Simulation summary

the aqueous oxidation of the Si-H bond of SiH(SiH3)2-H (a cluster model of silicon) by Cl2 (3 further explicit waters, etchant at 1 mol/L, one-step oxidation) was studied in DLPNO-CCSD(T)/CBS//B3LYP-D4 plus ωB97M-V/SMD solvation (remark: this method missed its lab check; the change with temperature is unreliable), where its log10 of the Eyring rate per bond in s⁻¹ (80 °C, 1 mol/L of etchant) equals 3.5.
Within ωB97M-V/C-PCM//B3LYP-D4, the aqueous cleavage of the Si-N bond of Si(NH2)3-NHCH3 (a cluster model of SiCN) by acid hydrolysis with H3O⁺ (3 further explicit waters, etchant at 1 mol/L, associative path) (remark: this method missed its lab check; the change with temperature is unreliable; probably overstates the barrier, as another protonated group would leave first; ωB97M-V's Si-N barriers are far below those from measured etch rates) is found to have a log10 of the Eyring rate per bond in s⁻¹ (80 °C, 1 mol/L of etchant) of 7.2 and a log10 of the Eyring rate per bond in s⁻¹ (160 °C, 1 mol/L of etchant) of 8.5.